Simulation summary

At the r²SCAN level, hexagonal Pr2O3 shows a density of 6.85 g/cm³. Measurements on it find a density of 6.88 g/cm³ (trigonal). At the r²SCAN level, Cu6GaAl in P4/mmm, No. 123 shows a density of 8.21 g/cm³, an energy above competing phases of 9 meV/atom, a cohesive energy of 3.87 eV/atom and a states at Fermi level of 0.30 per eV per atom. According to r2SCAN+rVV10, against HSE06's band edges, substitutional indium on the tin site in TlSnI3 in Pnma, No. 62 has a defect's donor level, below the conduction-band bottom of 1.37 eV, a defect's acceptor level, above the valence-band top of 0.99 eV and a defect's deepest level, from the nearer band edge of 0.99 eV. According to r2SCAN+rVV10, Rb2LiPS4 in P42/nnm has a volume of 24.3 Å³ per atom. According to VASP (PBEsol with hybrid band edges), AlSb–GaSb alloy (30% GaSb) doped with Zn to 10^19.9 cm⁻³, grown at 575 °C, anion share 1 and a hydrogen partial pressure of 10^−3 bar, with a post-growth anneal at 350 °C has a log10 of the holes per cm³ of 19.89, an acceptor level of 0.0267 eV, a log10 of the compensating charge per cm³ of 18.15 and a supersaturation of 0.00604 eV. At the PET-MAD, on a structure that it relaxed and DFT didn't level, the (0 0 1) surface of TbCo2Ge2 in I4/mmm, No. 139 shows an adsorption energy of C by a learned potential, which relaxed the structure of 3.15 eV, an adsorption energy of CH3 by a learned potential, which relaxed the structure of 0.30 eV and an adsorption energy of C less that of CH3 by a learned potential, which relaxed the structure of 2.86 eV. According to PBE, LaAuAl3 in I4mm, No. 107 has a density of 6.57 g/cm³, an energy above competing phases of -66 meV/atom, a cohesive energy of 4.18 eV/atom and a states at Fermi level of 0.26 per eV per atom. At the r²SCAN level, BaLu11Ir12 in P4/mmm, No. 123 shows a net magnetic moment of 0.00 μB per atom.